{"compound": "an O vacancy in a stack of amorphous HfO2 between TaN(001) electrodes with 4.8 more O per nm²", "system": "7.9 Å from the electrode's outer plane at interface 1, in the amorphous HfO2, at a site bonded to 4 Hf, 8.0×10¹³ per cm²", "method": "LAK", "remark": "one site in one model; only metastable here; not checked against measurements", "formation energy at the electrode's Fermi level (against O2 molecules) [eV]": 5.98, "scavenging energy to move this site's O into the electrode (negative if favourable) (in a vacancy of N that the electrode already has) [eV]": 4.34, "energy to move this site's O to the nearer interface (negative if favourable) [eV]": 2.60}
{"compound": "vacant O site in a metal–insulator–metal structure of orthorhombic Hf0.5Zr0.5O2 and (111)-oriented TiN electrodes with 5.6 extra O atoms per square nanometer", "system": "1.5 Å from the electrode's outer plane at interface 1, at a site bonded to 2 Hf + 3 Ti, 6.3×10¹³ per cm²", "method": "DFT (PBEsol)", "remark": "one site in one model; the defect moves or rebonds away from this site; not checked against measurements", "formation energy at the electrode's Fermi level (against O2 molecules) [eV]": 5.19, "scavenging energy to move this site's O into the electrode (negative if favourable) (between the electrode's inner atoms) [eV]": 6.28, "scavenging energy to move this site's O into the electrode (negative if favourable) (in a vacancy of N that the electrode already has) [eV]": 0.61, "energy to move this site's O to the nearer interface (negative if favourable) [eV]": 0.86}
{"compound": "Si on Hf's site in a stack of monoclinic HfO2(010) between TiN(001) electrodes", "system": "3.1 Å from the electrode's outer plane at interface 1, in the monoclinic HfO2, at a site bonded to 7 O, 9.4×10¹³ per cm²", "method": "DFT (PBEsol)", "remark": "one site in one model; includes another atom's leaving its site; includes a wider rearrangement of the stack; not checked against measurements", "formation energy at the electrode's Fermi level (against Si and hcp Hf) [eV]": 1.93}
{"compound": "an O vacancy in a stack of monoclinic HfO2(010) between W(110) electrodes with 5.6 more O per nm²", "system": "7.3 Å from the electrode's outer plane at interface 2, in the monoclinic HfO2, at a site bonded to 3 Hf, 9.4×10¹³ per cm²", "method": "DFT (r2SCAN)", "remark": "one site in one model; not checked against measurements", "formation energy at the electrode's Fermi level (against O2 molecules) [eV]": 6.71, "scavenging energy to move this site's O into the electrode (negative if favourable) (between the electrode's inner atoms) [eV]": 6.88, "energy to move this site's O to the nearer interface (negative if favourable) [eV]": 2.84}
{"compound": "single missing O atom in a stack of amorphous Ta2O5 between two TiN(001) electrodes with 5.2 further O atoms per nm²", "system": "2.0 Å from the electrode's outer plane at interface 1, at a site bonded to 1 Ta + 1 Ti, 8.6×10¹³ per cm²", "method": "hybrid DFT (HSE06)", "remark": "one site in one model; not checked against measurements", "formation energy at the electrode's Fermi level (against O2 molecules) [eV]": 3.79, "scavenging energy to move this site's O into the electrode (negative if favourable) (on an inner site of the electrode's N, which is pushed towards the interface or into it) [eV]": 4.02, "scavenging energy to move this site's O into the electrode (negative if favourable) (in a vacancy of N that the electrode already has) [eV]": -0.48, "energy to move this site's O to the nearer interface (negative if favourable) [eV]": 2.70}
{"compound": "a W vacancy in a stack of amorphous SiO2 between W(110) electrodes with 1.8 more O per nm²", "system": "in the electrode's outer plane at interface 1, at a site bonded to 2 O + 8 W, 8.8×10¹³ per cm²", "method": "LAK", "remark": "one site in one model; not checked against measurements", "formation energy at the electrode's Fermi level (against bcc W) [eV]": 1.08}
{"compound": "N in place of O in the a-ZrO2 stack between TiN(001) electrodes, with an added 5.2 O/nm²", "system": "9.7 Å from the electrode's outer plane at interface 2, in the amorphous ZrO2, at a site bonded to 4 Zr, 8.6×10¹³ per cm²", "method": "DFT (r2SCAN)", "remark": "one site in one model; the defect moves or rebonds away from this site; not checked against measurements", "formation energy at the electrode's Fermi level (against N2 molecules and O2 molecules) [eV]": 4.03}
{"compound": "H interstitial in a stack of amorphous SiO2 between two TaN(001) electrodes with 4.0 more O per nm²", "system": "1.6 Å from the electrode's outer plane at interface 1, 8.0×10¹³ per cm²", "method": "DFT (r2SCAN)", "remark": "one site in one model; not checked against measurements", "formation energy at the electrode's Fermi level (against H2 molecules) [eV]": 0.06}
{"compound": "O vacancy in an m-HfO2(010) stack contacted on both sides by Mo(110) electrodes", "system": "6.2 Å from the electrode's outer plane at interface 1, in the monoclinic HfO2, at a site bonded to 3 Hf, 9.4×10¹³ per cm²", "method": "LAK", "remark": "one site in one model; only metastable here; not checked against measurements", "formation energy at the electrode's Fermi level (against O2 molecules) [eV]": 6.65, "scavenging energy to move this site's O into the electrode (negative if favourable) (between the electrode's inner atoms) [eV]": 6.04, "energy to move this site's O to the nearer interface (negative if favourable) [eV]": 2.01}
{"compound": "interstitial N in a stack of a-SiO2 between Ru(0001) electrodes, O-enriched by 1.1 per nm²", "system": "1.0 Å from the electrode's outer plane at interface 1, 10.5×10¹³ per cm²", "method": "LAK", "remark": "one site in one model; not checked against measurements", "formation energy at the electrode's Fermi level (against N2 molecules) [eV]": -1.16}
{"compound": "an O vacancy in a stack of amorphous Al2O3 between W(110) electrodes with 6.2 more O per nm²", "system": "7.9 Å from the electrode's outer plane at interface 2, in the amorphous Al2O3, at a site bonded to 3 Al, 8.8×10¹³ per cm²", "method": "DFT (r2SCAN)", "remark": "one site in one model; includes a wider rearrangement of the stack; a lone defect's would differ; not checked against measurements", "formation energy at the electrode's Fermi level (against O2 molecules) [eV]": 5.91, "scavenging energy to move this site's O into the electrode (negative if favourable) (between the electrode's inner atoms) [eV]": 6.28, "energy to move this site's O to the nearer interface (negative if favourable) [eV]": 1.81}
{"compound": "interstitial H in a stack of monoclinic HfO2(001) between Ti3AlC(001) electrodes", "system": "5.4 Å from the electrode's outer plane at interface 1, in the monoclinic HfO2, 7.5×10¹³ per cm²", "method": "LAK", "remark": "one site in one model; far spins add noise; only one void was searched; not checked against measurements", "formation energy at the electrode's Fermi level (against H2 molecules) [eV]": -0.01}
{"compound": "interstitial F in a stack of a-SiO2 between Mo(110) electrodes, O-enriched by 1.8 per nm²", "system": "2.8 Å inside the electrode from interface 1, 8.9×10¹³ per cm²", "method": "DFT (PBEsol)", "remark": "one site in one model; includes a wider rearrangement of the stack; not checked against measurements", "formation energy at the electrode's Fermi level (against F2 molecules) [eV]": 1.16}
{"compound": "an O vacancy in a stack of amorphous HfO2 between Ru(0001) electrodes", "system": "5.2 Å from the electrode's outer plane at interface 2, in the amorphous HfO2, at a site bonded to 3 Hf, 10.5×10¹³ per cm²", "method": "hybrid DFT (HSE06)", "remark": "one site in one model; includes a wider rearrangement of the stack; a lone defect's would differ; run without spin; not checked against measurements", "formation energy at the electrode's Fermi level (against O2 molecules) [eV]": 3.74, "scavenging energy to move this site's O into the electrode (negative if favourable) (between the electrode's inner atoms) [eV]": 4.81, "energy to move this site's O to the nearer interface (negative if favourable) [eV]": 0.69}
{"compound": "Nb_Al substitution in the Mo(110)/amorphous Al2O3/Mo(110) sandwich containing 6.2 extra O per nm²", "system": "2.1 Å from the electrode's outer plane at interface 1, at a site bonded to 5 O, 8.9×10¹³ per cm²", "method": "DFT (r2SCAN)", "remark": "one site in one model; not checked against measurements", "formation energy at the electrode's Fermi level (against bcc Nb and fcc Al) [eV]": 1.50}
{"compound": "H on O's site in a stack of orthorhombic Hf0.5Zr0.5O2 between W(001) electrodes with 6.0 more O per nm²", "system": "1.2 Å from the electrode's outer plane at interface 1, at a site bonded to 1 W + 2 Zr, 7.5×10¹³ per cm²", "method": "hybrid DFT (HSE06)", "remark": "one site in one model; the defect moves or rebonds away from this site; includes another atom's leaving its site; includes a wider rearrangement of the stack; not checked against measurements", "formation energy at the electrode's Fermi level (against H2 molecules and O2 molecules) [eV]": 3.22}
{"compound": "Ti on Al's site in a stack of amorphous Al2O3 between TiN(001) electrodes with 5.2 more O per nm²", "system": "2.2 Å from the electrode's outer plane at interface 1, at a site bonded to 1 N + 5 O, 8.6×10¹³ per cm²", "method": "DFT (r2SCAN)", "remark": "one site in one model; not checked against measurements", "formation energy at the electrode's Fermi level (against hcp Ti and fcc Al) [eV]": -0.75}
{"compound": "an O vacancy in a stack of monoclinic HfO2(001) between TaC(001) electrodes", "system": "9.0 Å from the electrode's outer plane at interface 1, in the monoclinic HfO2, at a site bonded to 3 Hf, 7.5×10¹³ per cm²", "method": "LAK", "remark": "one site in one model; not checked against measurements", "formation energy at the electrode's Fermi level (against O2 molecules) [eV]": 6.68, "scavenging energy to move this site's O into the electrode (negative if favourable) (between the electrode's inner atoms) [eV]": 8.35, "scavenging energy to move this site's O into the electrode (negative if favourable) (in a vacancy of C that the electrode already has) [eV]": 4.02, "energy to move this site's O to the nearer interface (negative if favourable) [eV]": 2.47}
{"compound": "N on O's site in a stack of amorphous Al2O3 between Ru(0001) electrodes", "system": "8.4 Å from the electrode's outer plane at interface 1, in the amorphous Al2O3, at a site bonded to 3 Al, 10.5×10¹³ per cm²", "method": "LAK", "remark": "one site in one model; includes a wider rearrangement of the stack; a lone defect's would differ; not checked against measurements", "formation energy at the electrode's Fermi level (against N2 molecules and O2 molecules) [eV]": 3.49}